Calculated properties

## ($\bar{1}$11) face of bare monoclinic ZrO$_{2}$, ordered monolayer of the amine C10H6F17N (R-NH2 → RNH2*, R = 1H,1H,2H,2H-perfluorodecyl), surface density 2.25 molecules per nm², 1 in each cell
optB88-vdW on rev-vdW-DF2 geometries results
remark: this kind of calculation missed its lab check; such changes were mostly too negative
change in work function on coating (the step in the vacuum level, with no band bending): -0.63 eV

## non-crystalline In–Ga–Zn oxide with [In]:[Ga]:[Zn] = 1:3:2, O atom (bonded to 4 Zn; 3.44 Å from the defect) at an O vacancy (charge 0; the missing O was bonded to 1 In, 2 Ga and 1 Zn; nearest metals In at 1.6 Å, Ga at 2.0 Å, Zn at 2.1 Å, Ga at 2.2 Å and Zn at 3.6 Å)
DFT (r2SCAN) results
remark: not checked against measurements; a learned potential made the glass; with the core hole its sign may differ
initial-state O 1s binding-energy shift (relative to its element's mean in the defect-free film): -0.29 eV
initial-state O 1s binding-energy shift (relative to the same atom without the defect): -0.02 eV

## gas-phase dissociative electron attachment e⁻ + Zr(OMe)4(NHMe2) → Zr(OMe)3(NHMe2)⁻ + OCH3
B2GP-PLYP-D3(BJ)//ωB97X-D3(BJ) results
remark: not checked against measurements
thermochemical threshold energy at 0 K: 4.95 eV

## dissociation step *HCOOH → *HCO + *OH on I/Mo(110) with 5.3 I atoms per nm² already on the surface, periodic surface cell of 1.12 square nanometres
harmonic transition-state theory on r²SCAN+rVV10//rev-vdW-DF2 results
remark: the same calculation in rev-vdW-DF2 missed its lab check on clean surfaces' barriers; the layer rearranges into a higher form than its reference, and a lower one may exist
log10 of the forward rate constant in s⁻¹ (200 °C): 10.3
log10 of the forward rate constant in s⁻¹ (300 °C): 10.8
log10 of the forward rate constant in s⁻¹ (400 °C): 11.2
log10 of the backward rate constant in s⁻¹ (300 °C, per site at unit coverages): -1.7

## (101)-oriented alpha-cristobalite SiO$_{2}$ with 4.9 Q3 Si-OH surface sites per nm², band of the umbrella of CH3 bonded to O (3 modes per cell) at the reacting site before the step O-Hf(OMe)3* → O-HfH(OMe)2* + H2C=O (earlier: Hf(OMe)4 monomer binds at O-H and loses OMe as MeOH), slab model with a cell area of 1.6 nm²
DFT-PBEsol results
remark: such values missed their lab check in r2SCAN+rVV10
harmonic wavenumber (intensity-weighted mean): 1407 cm-1

## gas-phase protolysis Ru(CH2CHCH2)2(cod) + HCl → Ru(CH2CHCH2)(cod)Cl + CH3CHCH2, cod: 1,5-cyclooctadiene
ωB97X-D3(BJ) results
reaction entropy at 298 K and 1 bar: 72.2 J/(mol K)
zero-point contribution to the reaction enthalpy: 3.4 kJ/mol

## non-crystalline In–Ga–Zn oxide with [In]:[Ga]:[Zn] = 3:2:1, O atom (bonded to 3 In; 2.31 Å from the defect) at interstitial H (charge -1; as a hydroxyl; nearest metals Ga at 2.6 Å, In at 2.7 Å, In at 2.8 Å, In at 3.0 Å and In at 3.4 Å)
LAK on r²SCAN geometries results
remark: such values missed their lab check; a learned potential made the glass; it may ionize in a larger cell; metals trap two of the electrons, and in HSE06 such forms are almost never as stable as charge +1
quadrupole coupling C_Q of ¹⁷O: 4.03 MHz

## wurtzite AlN in P6$_{3}$mc, C replacing N adjacent to Mg replacing Al, charge +1, spin 1/2, about C1 symmetry, nucleus: Al with 3 N at 1.85 to 1.90 Å and 1 C at 2.25 Å, 2.25 Å from the atom with the most spin
hybrid DFT (HSE06) results
remark: this charge is never the stable one
quadrupole coupling eQVzz/h of ²⁷Al: 14.5 MHz
field-gradient asymmetry η: 0.45
net spin on the atom (in its Voronoi cell): 0.040 electrons
net s spin on the atom (in its PAW sphere): 0.003 electrons
net p spin on the atom (in its PAW sphere): 0.013 electrons
net d spin on the atom (in its PAW sphere): 0.006 electrons